Computed values

Crystal	Symmetry	System	Functional	Remark	Result
hexagonal La₂O₃	-	Cu incorporated on the La sublattice	DD-RSH-CAM	this method missed its lab check on levels	ZPL energy for hole capture by the -2 charge state 4.07 eV; Franck–Condon shift for hole capture at charge -2 1.66 eV; mean phonon energy ħω for hole capture at q = -2 39 meV; lower bound on the electron–phonon coupling strength (Huang–Rhys S) for hole capture at defect charge -2 42.6; classical barrier for nonradiative hole capture in charge state -2 0.88 eV; photoluminescence peak energy for radiative recombination of a valence-band hole with the defect in charge state -2 2.41 eV
InAl₃P₄	P-43m, cubic	W in an interstitial position, ordered phase of the alloy	DD-RSH-CAM	a lower state may be missing; this method missed its lab check on levels	ZPL energy for hole capture by the 0 charge state 1.42 eV; Franck–Condon shift for hole capture at charge 0 0.17 eV; mean phonon energy ħω for hole capture at q = 0 42 meV; lower bound on the electron–phonon coupling strength (Huang–Rhys S) for hole capture at defect charge 0 3.9; classical barrier for nonradiative hole capture in charge state 0 2.36 eV; photoluminescence peak energy for radiative recombination of a valence-band hole with the defect in charge state 0 1.25 eV
Si2CN4	Aea2	interstitial Pd	r²SCAN with HSE06 band edges	a lower state may be missing	ZPL position for electron capture by a center of charge +1 3.48 eV; dFC (electron capture, initial charge state +1) 1.30 eV; average vibrational quantum for electron capture by a centre of charge +1 65 meV; classical nonradiative multiphonon (NMP) barrier for electron capture in charge state +1 0.91 eV; PL FWHM (300 K, electron capture, initial charge +1) 0.74 eV
hawleyite (CdS)	-	K incorporated on the Cd sublattice	r²SCAN with HSE06 band edges + a polaron self-interaction correction	a charge may not be stable; this method missed its lab check on levels	ZPL position for electron capture by a center of charge 0 1.38 eV; dFC (electron capture, initial charge state 0) 0.49 eV; average vibrational quantum for electron capture by a centre of charge 0 19 meV; classical nonradiative multiphonon (NMP) barrier for electron capture in charge state 0 0.40 eV; PL FWHM (300 K, electron capture, initial charge 0) 0.38 eV
zinc-blende BP	-	Li incorporated on the B sublattice	DD-RSH-CAM	-	ZPL energy for hole capture by the -2 charge state 1.21 eV
luzonite-type Ga₃AlAs₄	-	Rh incorporated on the Al sublattice, ordered phase of the alloy	r²SCAN with HSE06 band edges	a lower state may be missing; a charge may not be stable	ZPL position for electron capture by a center of charge +1 1.02 eV
YAl₃N₄	Cm, monoclinic	Rh incorporated on the Y sublattice, ordered phase of the alloy	r²SCAN with HSE06 band edges	-	ZPL energy for hole capture by the 0 charge state 1.89 eV; Franck–Condon shift for hole capture at charge 0 0.47 eV; mean phonon energy ħω for hole capture at q = 0 73 meV; lower bound on the electron–phonon coupling strength (Huang–Rhys S) for hole capture at defect charge 0 6.4; classical barrier for nonradiative hole capture in charge state 0 1.08 eV; spectral width of the emission at T = 300 K (h⁺ capture, initial q = 0) 0.46 eV
Pb₂ZrTiO₆	R3m, rhombohedral	Pd in an interstitial position	r²SCAN with HSE06 band edges	a lower state may be missing; a charge may not be stable	ZPL energy for hole capture by the +1 charge state 2.16 eV; Franck–Condon shift for hole capture at charge +1 1.16 eV; spectral width of the emission at T = 300 K (h⁺ capture, initial q = +1) 0.65 eV